When the band of the O-H stretch of OH bonded to Si (2 modes per cell) at the reacting site before the step O-H* + SiH2I2 → O-SiH2I* + HI on α-cristobalite SiO2(101) with 4.9 single silanols per nm² (1.6 nm² cell) is calculated with PBEsol, the mean bond length ⟨r⟩ of the stretching bonds is 0.979 Å.

We ran r2SCAN on an O atom (bonded to 2 Ga and 1 Zn; 1.71 Å from the defect) at interstitial H (charge -1; as a hydroxyl; nearest metals Zn at 2.4 Å, Zn at 2.5 Å, Zn at 2.6 Å, Zn at 2.8 Å and Ga at 2.8 Å) in amorphous Ga-Zn mixed oxide with a molar Ga-to-Zn ratio of 2:1 (remark: such values missed their lab check; a learned potential made the glass; metals trap two of the electrons, and in HSE06 such forms are almost never as stable as charge +1; includes a lasting rearrangement of the glass) and found that its ¹⁷O quadrupolar coupling constant C_Q is 4.19 MHz and its quadrupolar asymmetry parameter η_Q is 0.48.

When CCHC adsorbed on the Rh(111) surface precovered with 4.0 × 10^14 C atoms/cm² (periodic surface cell of 1.01 square nanometres) is calculated with rev-vdW-DF2 (remark: the layer rearranges into a higher form than its reference, and a lower one may exist), the sum of net atomic Bader charges over the adsorbate is -0.51 e, the work function shift upon adsorption is -0.34 eV and the highest harmonic wavenumber of the adsorbate is 3058 1/cm.

We ran r²SCAN+rVV10 on the reaction Si-Si + H2 → Si-H + H-Si of one molecule with one Si-Si bond in hydrogenated amorphous silicon-carbon alloy (a-SiC:H) with 42 at.% H (model composition Si40C44H60) (at one 2.4 Å bond picked for a low transition state, with the attacked Si bonded to 3 C and 1 Si, and the leaving Si to 3 C and 1 Si at angles of 96°, 101° and 118° to the bond, with the molecule beside it, before it reacts) (remark: the glass is a bond-switching model) and found that its distance of the leaving Si from the Si under attack is 2.40 Å, its r(Si_attacked–H_mol) for the molecule's attacking atom is 5.34 Å, its distance between the attacking H of the molecule and the transferred H is 0.75 Å and its Si···H distance (leaving atom to transferred atom) is 5.69 Å.